DFT results

* rhombohedral Fe3Ga2 (10-11) in R-3m, 4.2 Å thick film: DFT (r2SCAN) magnetic moment 1.58 μB per atom
* cubic FrCsTeCl6 in F-43m: LC-ωPBE energy of mixing from Fr2TeCl6 and Cs2TeCl6 in the Fm-3m structure 0.279 meV/atom
* orthorhombic TaV2Ni6Zn3 in Cmmm: hybrid DFT (HSE06) density of states within about 0.4 eV of the Fermi level 0.405 states/eV per atom, shear modulus (Hill average) 88.80 GPa, Young's modulus (Hill average) 229.6 GPa, energy of mixing from VNi2Zn and TaNi2Zn in the P4/mmm structure -17.66 meV/atom, Poisson's ratio (Hill average) 0.293, longitudinal speed of sound in a polycrystal 5.638 km/s
* monoclinic LaY5Bi6 in C2/m: HSEsol density of states within about 0.4 eV of the Fermi level 0.103 states/eV per atom
* monoclinic LaRhSi2 (100) in P21/m, 8.8 Å thick film: DFT (LDA) work function 3.03 eV
* rhombohedral Sc8Bi3AsTe4 in R-3m, S(Te) defect (site 1 of 2), on 1 of 8 sublattice sites: BEEF-vdW density of states within about 0.4 eV of the Fermi level 0.580 states/eV per atom
* SrY2S3 in P-3m1, (11-20) surface, 5.9 Å film: DFT-PBEsol surface energy 1.09 J/m²
* monoclinic SnGeSb4Te8 in Pm: DFT (r2SCAN) calculated gap between filled and empty levels 0.127 eV
* tetragonal Ca2Pd2Bi in P4/mbm: DFT-PBEsol lowest optical phonon at the zone centre (negative if imaginary) 38.28 cm⁻¹
* rhombohedral Ir4Bi4TeS3 in R3: PET-OMAD-S (machine-learned potential) bulk modulus 130 GPa
* cubic BaPbFeNbO6 in F-43m: DFT (LDA) (remark: doubtful: it includes the strain energy of another functional's geometry) energy of mixing from Ba2FeNbO6 and Pb2FeNbO6 in the Fm-3m structure -0.164 meV/atom
* wurtzite-derived Mg2PN3, Fe(P) defect, on 1 of 6 sublattice sites: DFT (LDA) net spin moment of the cell 1 μB, largest spin moment on one atom 0.700 μB
* monoclinic CoGe2 (100) in C2/m, 3.6 Å thick film: hybrid DFT (HSE06) (remark: doubtful: it includes the strain energy of another functional's geometry) surface energy 1.21 J/m²
* monoclinic Ir2Al8Ge (010) in C2/m, 7.1 Å thick film: DFT (r2SCAN) mean distance to the nearest neighbour 2.483 Å, distance between the film's outermost nuclei 4.962 Å, shortest distance between two atoms 2.435 Å
* monoclinic Ag2SnSTe2 in Cm, Bi(Te) defect, on 1 of 12 sublattice sites: DFT-PBEsol lattice constant a 7.453 Å, lattice constant b 13.21 Å, lattice constant c 7.091 Å, mean distance from the doped site to its 4 nearest neighbours 2.824 Å, change in volume per atom -0.016 %
* monoclinic MnFe2Ni3 (100) in C2/m, 3.7 Å thick film: r²SCAN+rVV10 work function 4.08 eV
* MoSi2O6 in C2/c: hybrid DFT (HSE06) lattice constant a 9.833 Å, lattice constant b 8.497 Å, lattice constant c 5.122 Å, density 4.068 g/cm³, mean distance to the nearest neighbour 1.648 Å, β of the conventional cell 108.8 °
* triclinic Ag5In4 in P-1: hybrid DFT (HSE06) density of states within about 0.4 eV of the Fermi level 0.289 states/eV per atom
* TiPdPb in F-43m, Sb substituting for Pb, 1 in 8: hybrid DFT (HSE06) (remark: doubtful: it includes the strain energy of another functional's geometry) substitution energy -0.74 eV
* trigonal ScPtGa in P31m, Cd(Ga) defect, on 1 of 9 sublattice sites: DFT-PBEsol density of states within about 0.4 eV of the Fermi level 0.581 states/eV per atom
* cubic NaLi7 in Im-3m: DFT-PBEsol calculated band gap 0.00 eV
* orthorhombic WMo3S2Te6 in Pmm2: r²SCAN+rVV10 lattice constant a 3.451 Å, lattice constant b 13.97 Å, lattice constant c 5.970 Å
* LiUN2 in I41/amd: DFT-PBEsol density of states within about 0.4 eV of the Fermi level 0.929 states/eV per atom, spin polarisation near the Fermi level 65.87 %, largest spin moment on one atom 0.797 μB
* tetragonal TiAu4 (100) in I4/m, 12.9 Å thick film: DFT (r2SCAN) surface energy 1.65 J/m²